Simulation summary

Formula & Symmetry & Functional & Computed minimum direct band gap [eV] & Computed energy gap including spin-orbit interaction [eV] \\
\hline
Fr2MoCl6 & Fm-3m & r2SCAN+U+rVV10 & 1.36 & 1.25 \\